DFT results

formula, symmetry, case, functional, density of states N(E) averaged over approximately EF ± 0.4 eV [states/eV per atom]
La2AgAl7, P4mm, "neutral Ag vacancy, 40-atom cell", DFT (r2SCAN), 0.336
monoclinic Mg4Ag2Au4InHg, P2/m, -, rev-vdW-DF2, 0.258
Nb8CN3, P-3m1, -, hybrid DFT (HSE06), 0.345
Pa, I4/mmm, "Sc substituting for Pa, 1 in 32", hybrid DFT (HSE06), 1.397
tetragonal La2Ni4AuSb3, P-4m2, -, DFT (PBEsol), 0.584
rhombohedral Ca2Pd3Zn, R-3m, "point defect Zr_Ca, substitution level 1/8", BLYP, 0.473
Ir2Sn, Pnma, -, SCAN, 0.479
trigonal HfZr3Sb2As2, P3m1, -, hybrid DFT (HSE06), 0.241